Computed values

crystal	system	theory	remark	log10 of the net rate per site in s⁻¹, ignoring competing reactions (150 °C)	log10 of the net rate per site in s⁻¹, ignoring competing reactions (250 °C)	log10 of the net rate per site in s⁻¹, ignoring competing reactions (350 °C)
a-HfO2 (6.7 OH/nm²)	reaction O-[C2H6ClSi]* + Hf(NMe2)4 → O-Hf(NMe2)3* + [C2H6ClSi]NMe2 (Hf(NMe2)4 = tetrakis(dimethylamido)hafnium) at a full inhibitor layer of dichlorodimethylsilane (bound by SiMe2Cl2 + H* → SiC2H6Cl* + HCl; 3.3 per nm²), less one molecule per cell,, 1.19 nm² slab cell, gas phase at 10 Pa	transition-state theory on r2SCAN+rVV10	not checked against measurements; an unconfirmed saddle; one patch of a glass that a learned potential made; with estimated vibrations	-19.1	-16.7	-15.1